Computed values

## Hf$_3$ZrO$_8$ (space group P1)
revPBE results
hole mass (harmonic mean over directions): 2.342 m_e

## W$_3$GeSi$_5$(010) surface (space group Fmm2), 13.7 Å thick
r²SCAN+SOC results
remark: doubtful: it includes the strain energy of another functional's geometry
surface energy: 2.44 J/m²